Simulation summary

Task: estimate the HSE06 result for monoclinic Mn2Ag2AsS6 (C2/m) (ferromagnetic (001) planes stacked antiferromagnetically) (remark: doubtful: it includes the strain energy of another functional's geometry).
Answer: ΔE vs. FM start 4.28 meV per Mn atom

Q: What does PBEsol give for orthorhombic LaYO3 (lanthanum yttriate) (Imma) (biaxial ε∥ = +1%, (100) plane)?
A: The mh* (harmonic average over directions) is 1.014 m0, the ΔE vs. the undeformed cell is 2.361 meV per atom and the mean in-plane stress σ∥ (positive = tensile) is 2.661 GPa.